## TlLa(SO3)2 (C2/c)
DFT-r2SCAN results
formation energy: -1.96 eV per atom

## barium silver oxide Ba4Ag2O (P21/m)
DFT-r2SCAN results
formation energy: -0.91 eV per atom